Computed values

- glassy Al₃O₃N, reaction Al-N + H2O → Al-OH + H-N of one molecule with one Al-N bond, at one 1.82 Å bond picked as typical, with the attacked Al bonded to 2 O and 2 N, and the leaving N to 4 Al at angles of 106°, 115° and 127° to the bond, with the molecule beside it, before it reacts: r2SCAN+rVV10 (remark: a learned potential made the glass; other bonds change too) atoms-in-molecules (AIM) charge on the Al undergoing attack 2.43 e, Bader charge on the leaving N atom -2.39 e, Bader charge on the O atom of the molecule -1.46 e, q_Bader(transferred H) 0.66 e
- gaseous WO2F2⁺, doublet, cation of: difluorodioxotungsten: ωB97X-D3(BJ) most positive spin population of an individual oxygen atom from Hirshfeld analysis 0.81, Hirshfeld spin population ρ_spin of each F -0.01
- amorphous In-Ga-Zn oxide (In:Ga:Zn = 2:1:1), H atom (neighbours Ga at 1.71 Å (which has 3 O), Zn at 1.85 Å (4 O), In at 2.23 Å (5 O); nearest O at 2.51 and 2.59 Å) at an O vacancy holding two H (charge +2; as one H on metal and a hydroxyl; the missing O was bonded to 1 In, 1 Ga and 1 Zn; nearest metals Ga at 1.8 Å, Zn at 2.1 Å, In at 2.1 Å, Ga at 3.0 Å and Zn at 3.6 Å): r²SCAN (remark: such values missed their lab check, which had only other elements; a learned potential made the glass; includes a lasting rearrangement of the glass; the sign means little, as η is near 1) ²H quadrupole coupling constant C_Q 0.038 MHz, η_Q 0.95
- tetragonal (P42/nmc) HfO2 with Y on 12.5% of the cation sites and compensating vacancies on 3.12% of the O sites, clamped to the polar phase's (111) plane at 0% biaxial strain, in its own lowest orientation, one quasi-random Hf28Y4O62 cell: GGA-PBEsol (remark: not checked against measurements; the tetragonal cell is distorted, and is tetragonal only on average) tr(ε_∞)/3 5.02
- 4H-SiC, silicon-on-carbon antisite next to a hydrogen interstitial defect, 4H polytype, charge -1, Cs symmetry, local vibrational mode: the 2nd highest of 3: r²SCAN fractional contribution of the defect's hydrogen atom to the kinetic energy of the mode 0.94, angle between the c axis and the displacement of the defect H atom 90 °
- alpha-Al₂O₃ (R3̄c), carbon-on-oxygen substitution, charge +3, C1 symmetry, local vibrational mode: the highest of 2: r²SCAN fractional contribution of the defect's carbon atom to the kinetic energy of the mode 0.64, modal KE fraction (O neighbour, 1.42 Å from defect C) 0.24, modal KE fraction (O neighbour, 1.45 Å from defect C) 0.07, angle between the c axis and the displacement of the defect C atom 23 °
- pristine W(110), reaction HfCl4 → HfCl3* + Cl* at a full inhibitor layer of bis(dimethylamino)dimethylsilane (bound by SiMe2(NMe2)2 → SiC4H12N* + C2H6N*; 1.3 per nm²), supercell area 1.48 nm², p_gas = 10 Pa: transition-state theory on r2SCAN+rVV10 (remark: not checked against measurements; from a constrained structure, not a true saddle; the inhibitors move aside, over an unknown barrier; the product can fall back, so it assumes a further step that takes 1 s; the top may be a constrained point on the way into the layer; with estimated vibrations) log₁₀ of the net reaction rate per surface site (s⁻¹) at 150 °C, side reactions ignored 0.6, log₁₀ of the net reaction rate per surface site (s⁻¹) at 250 °C, side reactions ignored -2.1, log₁₀ of the net reaction rate per surface site (s⁻¹) at 350 °C, side reactions ignored -4.0
- wurtzite Al₀.₇₅Sc₀.₂₅N:Si with 12.5% cation-site substitution and 4.17% of cation sites vacant for charge compensation, zero stress, one Al₂₈Sc₁₂Si₆N₄₈ special quasirandom structure (SQS): LDA v_L along c at constant D 9.09 km/s
- the gas-phase ion-pair formation e⁻ + n-C5H12 → nBu⁺ (rearranged) + CH3⁻ + e⁻, parent molecule: pentane: CCSD(T)//ωB97X-D3(BJ) (remark: not checked against measurements) reaction threshold energy from thermochemistry at 0 K 10.84 eV
- CH₃NCH₂ adsorbed on the (010) surface of ScSi with mixed Sc/Si termination (lattice parameters c < a < b): r2SCAN+rVV10//rev-vdW-DF2 (remark: the same calculation in rev-vdW-DF2 missed its lab check on binding energies; the program warned about an electronic state) harmonic Gibbs free energy of adsorption at 10 Pa and 200 °C -0.64 eV, harmonic Gibbs free energy of adsorption at 10 Pa and 300 °C -0.38 eV, harmonic Gibbs free energy of adsorption at 10 Pa and 400 °C -0.13 eV
- HfF₄ surface with (100) orientation, reaction Hf(NH3)2* + 4 F* → Hf vacancy + HfF4(NH3)2(g) at a top Hf atom (originally bonded to 6 F), periodic surface cell, 1.52 nm² in area: HSE06-D3(BJ)//r2SCAN+rVV10 (remark: not checked against measurements) ΔE_des of the etch product 4.03 eV
- gas-phase dissociative ionization e⁻ + Mo(NtBu)Cl → MoCl⁺ + NtBu + 2 e⁻: ωB97M-V//ωB97X-D3(BJ) (remark: not checked against measurements) reaction threshold energy from thermochemistry at 0 K 12.48 eV